We ran DFT (PBE) on TiMoRu2 (space group P4/mmm) and found that its ΔEf is -0.27 eV atom⁻¹.

When a free-standing 2D crystal of Ti2S3Se is calculated with DFT (PBEsol), the average nearest-neighbour interatomic distance is 2.414 Å, the out-of-plane distance between the outermost atoms is 3.013 Å, the lattice constant a is 3.378 Å, the b-axis length is 5.857 Å and the Ti-site bond length averaged over the 6 nearest neighbours is 2.435 Å.

We ran DFT (PBE) on Hg3PbTe4 (space group Cm) and found that its calculated energy band gap is 0.72 eV.

When InGaPAs (space group P3m1) (under uniaxial strain of +2.25% in the [0001] direction) is calculated with DFT (PBEsol), the mean transverse strain ε_trans is -0.424 %.

We ran DFT (PBE) on a free-standing 2D crystal of MoReTe4 and found that its density of states within about 0.2 eV of the Fermi energy is 0.369 states/eV per atom.

When NbMoCN (space group R3m) (-3% biaxial strain in the (0001) plane, other dimensions held) is calculated with DFT (PBE), the average nearest-neighbour interatomic distance is 2.109 Å, the shortest center-to-vertex distance in the N coordination polyhedron is 2.173 Å and the maximum first-shell bond length around nitrogen is 2.323 Å.

We ran PBE+D3(BJ) on Ga6AlInP8 (space group Pm) (under uniaxial strain of -0.8% in the [010] direction) and found that its calculated energy band gap is 1.27 eV.

When PdInSn (space group Amm2) (in the unit cell of CuInSn) is calculated with DFT (PBE) (remark: doubtful), the density of states within about 0.2 eV of the Fermi energy is 0.493 states/eV per atom.

We ran AM05 on PbAl2TiO6 (space group I-42m) (at 5 GPa) (remark: doubtful) and found that its directionally averaged hole effective mass (harmonic mean) is 0.804 m₀.

When B2 TiCu (space group Pm-3m) (in the unit cell of TiRu) is calculated with r2SCAN+rVV10, the net magnetic moment μ is 0.47 μB/atom.

We ran PBE+D3(BJ) on TaWMo2Se8 (space group Pmm2) (+1.12% shear deformation between [100] and [001]) and found that its average nearest-neighbour interatomic distance is 2.539 Å, its shortest center-to-vertex distance in the W coordination polyhedron is 2.536 Å and its maximum first-shell bond length around tungsten is 2.544 Å.

We ran DFT (PBE) on L12 YTl3 and found that its ΔEf is -0.23 eV atom⁻¹.

We ran DFT (PBEsol) on NbWTaSi6 (space group Fmm2) and found that its density ρ is 8.214 g/cm3, its average nearest-neighbour interatomic distance is 2.640 Å, its lattice constant a is 4.586 Å, its b-axis length is 8.038 Å, its unit cell dimension c is 13.74 Å and its Ta-site bond length averaged over the 10 nearest neighbours is 2.663 Å.

We ran DFT (PBE) on AuSbO2 (space group R-3m) (in the unit cell of AuAlO2) and found that its density of states within about 0.2 eV of the Fermi energy is 0.443 states/eV per atom and its mean carrier speed at the Fermi energy is 4.637 10⁵ m/s.

We ran DFT (PBEsol) on Hg5ZnP2BiAs (space group Amm2) (remark: doubtful) and found that its density of states within about 0.2 eV of the Fermi energy is 0.173 states/eV per atom.

We ran DFT (LDA) on CrAuO2 (space group R-3m) (under 10 GPa pressure) and found that its maximum local spin moment is 2.708 μB.

When CaLaAl2O6 (space group Fm-3m) is calculated with DFT (PBE), the density of states within about 0.2 eV of the Fermi energy is 0.501 states/eV per atom, the Voigt–Reuss–Hill shear modulus is 95.57 GPa, the Hill-averaged Young's modulus is 242.6 GPa, the second-order elastic constant C11 is 285.3 GPa, the second-order elastic constant C12 is 120.4 GPa and the second-order elastic constant C44 is 105.5 GPa.

When TaNbP2 (space group Imm2) (+3% shear deformation between [010] and [001]) is calculated with DFT (PBE), the average nearest-neighbour interatomic distance is 2.525 Å, the shortest center-to-vertex distance in the Ta coordination polyhedron is 2.513 Å and the maximum first-shell bond length around tantalum is 2.561 Å.

We ran DFT (PBE) on La2FeAlO6 (space group R-3) (-1.6% biaxial strain in the (0001) plane) and found that its net magnetic moment μ is 0.50 μB/atom.

We ran hybrid DFT (HSE06) on BaTiO2S (space group P4/mmm) and found that its calculated energy band gap is 1.41 eV.

We ran SevenNet-l3i5 (machine-learned potential) on TiReSi (space group P-62m) (under uniaxial strain of +2% in the [0001] direction) and found that its cell volume per atom is 14.6 Å^3/atom.

We ran DFT (PBE) on Ti2V2Si3Ge (space group Pm) (under uniaxial strain of +2% in the [010] direction) and found that its density of states within about 0.2 eV of the Fermi energy is 0.750 states/eV per atom, its strain energy is 2.821 meV per atom and its σ (uniaxial, tension positive) is 3.140 GPa.

When GeSi7 (space group Amm2) ((100) plane strained biaxially by +1%, remaining dimensions unchanged) is calculated with DFT (PBEsol), the calculated minimum direct band gap is 0.481 eV.

When B2 SiRu is calculated with MACE-MPA-0 (machine-learned potential), the ΔEf is -0.64 eV atom⁻¹. Experimentally, SiRu (phase not stated) has a formation enthalpy of -84.5 kJ/mol (298 K).

We ran SevenNet-l3i5 (machine-learned potential) on Pb2AsTaO6 (space group Fm-3m) (remark: without LO-TO splitting) and found that its maximum zone-center phonon frequency (no LO-TO splitting) is 790 cm^-1.

We ran MACE-MPA-0 (machine-learned potential) on FeRhPdAl (space group Pmmm) (remark: not the ground state) and found that its Voigt–Reuss–Hill shear modulus is 44.84 GPa, its Hill-averaged Young's modulus is 124.5 GPa, its νH is 0.388, its speed of sound (longitudinal, polycrystalline) is 5.320 km/s, its transverse sound velocity vt of the polycrystalline aggregate is 2.273 km/s and its θD^el is 317.5 K.

When In2SnSiO7 (space group Cm) is calculated with SevenNet-l3i5 (machine-learned potential), the cell volume per atom is 13.8 Å^3/atom.

When ZrTi2N3 (space group I4/mmm) (-4.5% uniaxial strain along [100], other dimensions held) is calculated with DFT (PBEsol), the average nearest-neighbour interatomic distance is 2.070 Å, the shortest center-to-vertex distance in the Zr coordination polyhedron is 2.128 Å and the maximum first-shell bond length around zirconium is 2.211 Å.

We ran DFT (PBE) on ZrVSi2 (space group Pmmm) (in the unit cell of TiVSi2) and found that its average nearest-neighbour interatomic distance is 2.553 Å and its Zr-site bond length averaged over the 12 nearest neighbours is 2.709 Å.

When Al5P2As3 (space group R3m) (+0.5% (0001) biaxial strain) is calculated with DFT (r2SCAN), the cell volume per atom is 22.0 Å^3/atom.

We ran hybrid DFT (HSE06) on B3AlN4 (space group P3m1) and found that its calculated energy band gap is 4.87 eV.

We ran DFT (LDA) on beta-dimolybdenum nitride (-1.2% (001) biaxial strain) and found that its density of states within about 0.2 eV of the Fermi energy is 0.662 states/eV per atom.